{"formula": "GaAs (110) surface, otherwise clean", "case": "reaction C2H5* + H* → C2H6(g) (recombinative desorption) at two top atoms that face each other across a trough (Ga-C2H5 and As-H), 1.35 nm² surface cell", "xc": "r2SCAN+rVV10", "TS distance between the C and H atoms that become bonded [Å]": 1.53, "R(Ga-C) in the transition-state geometry, bond broken [Å]": 2.17, "R(As-H) in the transition-state geometry, bond broken [Å]": 1.79, "ν_i(TS), lower bound [cm⁻¹]": 1189}